{"compound": "amorphous HfO2 on amorphous In2O3", "system": "O atom (bonded to 1 H at 0.97 Å and 2 In at 2.10 to 2.22 Å; bonded to the added H; 5.8 Å into the amorphous In2O3 from the interface) at an O vacancy with added 2 H (charge +4; 5.2 Å into the amorphous In2O3 from the interface) in a stack", "method": "HSE06 ΔSCF", "remark": "atoms' shifts narrowly missed their lab check; one small model of the interface; includes a wider rearrangement of the stack; an unsure alignment; the passivant doesn't stay bonded at the defect", "O 1s binding energy shift relative to the average inside the defect-free amorphous In2O3 [eV]": 1.89}
{"compound": "amorphous GaZnO_x (Ga/Zn = 1/1)", "system": "O atom (bonded to 2 Ga and 1 Zn; 2.42 Å from the defect) at interstitial H (charge -1; as a hydroxyl; nearest metals Zn at 2.5 Å, Zn at 2.6 Å, Zn at 3.0 Å, Ga at 3.0 Å and Zn at 3.2 Å)", "method": "LAK on r2SCAN geometries", "remark": "such values missed their lab check; a learned potential made the glass; metals trap two of the electrons", "nuclear quadrupole coupling constant C_Q of ¹⁷O [MHz]": 4.22}
{"compound": "SiO2 on relaxed Si0.25Ge0.75(001)", "system": "O atom (bonded to 2 Si at 1.64 to 1.65 Å with an angle of 157°; 3.5 Å from the defect's centre; 1.8 Å into the amorphous SiO2 from the interface) at a Ge dangling bond (backed by two Ge and one Si) (charge 0; spin moment 1 μB; 0.5 Å into the Si0.25Ge0.75 from the interface) in a stack", "method": "HSE06 ΔSCF", "remark": "atoms' shifts narrowly missed their lab check; one small model of the interface; the alloy is an ordered stand-in; the mean of any spin-split line", "O 1s binding energy shift relative to the average inside the defect-free amorphous SiO2 [eV]": -0.50}
{"compound": "amorphous InZnO_x (In/Zn = 2/1)", "system": "In atom (bonded to 6 O; 3.47 Å from the defect) at an O vacancy holding one H (charge +1; as H on metal; the missing O was bonded to 3 In and 1 Zn; nearest metals In at 2.3 Å, In at 2.4 Å, In at 2.4 Å, Zn at 2.7 Å and In at 2.9 Å)", "method": "r2SCAN", "remark": "such values missed their lab check, which had only other elements; a learned potential made the glass; the structure isn't a minimum in HSE06; includes a lasting rearrangement of the glass", "¹¹⁵In C_Q [MHz]": -193, "quadrupolar asymmetry": 0.73}